First-principles data

Formula, Case, Functional, Remark, Result
bare Cu(111) slab, "reaction HfCp(NMe2)3 → C11H22HfN3* + H* (by C-H scission; HfCp(NMe2)3 = (cyclopentadienyl)tris(dimethylamido)hafnium) at a full inhibitor layer of octylphosphonic acid (bound by OctPO3H2 → PC8H18O3* + ½ H2; 5.4 per nm²), 1.48 nm² periodic slab model", r2SCAN+rVV10, "not checked against measurements; a surface atom is drawn up, over an unknown barrier; from a constrained structure, not a true saddle; its electronic state is in doubt", "transition-state energy (relative to the separated reactants) 4.29 eV; activation barrier (from the adsorbed state) 4.86 eV; shift of the transition-state energy by the inhibitor (inhibited less uninhibited surface, each at its best site) 4.94 eV"
pristine TiN(100), "reaction Mo(cht)(CO)3 → C10H7MoO3* + H* (by C-H scission, on the surface's metal atoms; Mo(cht)(CO)3 = tricarbonyl(cycloheptatriene)molybdenum) at a full inhibitor layer of acetylacetone (enol) (bound by Hacac → C5H7O2* + ½ H2; 3.4 per nm²), 1.78 nm² periodic slab model", rev-vdW-DF2//r2SCAN+rVV10, "not checked against measurements; from a constrained structure, not a true saddle", "transition-state energy (relative to the separated reactants) 4.59 eV; shift of the transition-state energy by the inhibitor (inhibited less uninhibited surface, each at its best site) 4.75 eV"
bare W(110) slab, "reaction WF6 → WF5* + F* at a full inhibitor layer of acetic acid (bound by AcOH → C2H3O2* + ½ H2; 7.4 per nm²), 1.48 nm² periodic slab model", rev-vdW-DF2//r2SCAN+rVV10, "not checked against measurements; from a constrained structure, not a true saddle; the inhibitors move aside, over an unknown barrier; the top may be a constrained point on the way into the layer", "transition-state energy (relative to the separated reactants) 2.33 eV; shift of the transition-state energy by the inhibitor (inhibited less uninhibited surface, each at its best site) 3.91 eV"
a-HfO2 slab with 6.7 surface OH per nm², "reaction O-H* + Hf(NO3)4 → O-Hf(NO3)3* + HNO3 at a full inhibitor layer of acetic acid (bound by AcOH + OH* → C2H3O2* + H2O; 6.7 per nm²), less one molecule per cell,, 1.19 nm² periodic slab model", ωB97M-V//r2SCAN+rVV10, "not checked against measurements; a surface atom is drawn up, over an unknown barrier; from a constrained structure, not a true saddle; one patch of a glass that a learned potential made", "transition-state energy (relative to the separated reactants) -0.57 eV; activation barrier (from the adsorbed state) 1.13 eV; shift of the transition-state energy by the inhibitor (inhibited less uninhibited surface, each at its best site) 1.08 eV"
a-SiO2 slab with 4.1 surface OH per nm², "reaction O-[C10H23Si]* + MoCl5 → O-MoCl4* + [C10H23Si]Cl at a full inhibitor layer of (dimethylamino)dimethyl(octyl)silane (bound by SiMe2(nOct)(NMe2) + H* → SiC10H23* + C2H7N; 2.8 per nm²), 1.45 nm² periodic slab model", HSE06-D3(BJ)//r2SCAN+rVV10, not checked against measurements; one patch of a glass that a learned potential made; the slab has a lower form, transition-state energy (relative to the separated reactants) 1.68 eV; activation barrier (from the adsorbed state) 2.66 eV; reaction energy (from the separated reactants to the adsorbed products) 0.58 eV; reaction energy (from the separated reactants to the separated products) 0.44 eV
bare Ru(0001) slab, "reaction HfCp(NMe2)3 → Hf(C5H5)(NMe2)2* + NMe2* (HfCp(NMe2)3 = (cyclopentadienyl)tris(dimethylamido)hafnium) at a full inhibitor layer of (dimethylamino)dimethyl(octyl)silane (bound by SiMe2(nOct)(NMe2) → SiC12H28N* + ½ H2; 1.9 per nm²), less one molecule per cell,, 1.57 nm² periodic slab model", r2SCAN+rVV10, "not checked against measurements; the inhibitors move aside, over an unknown barrier; the reference layer relaxed to a lower form", "transition-state energy (relative to the separated reactants) 0.51 eV; activation barrier (from the adsorbed state) 1.84 eV; shift of the transition-state energy by the inhibitor (inhibited less uninhibited surface, each at its best site) 3.00 eV; reaction energy (from the separated reactants to the adsorbed products) -0.12 eV"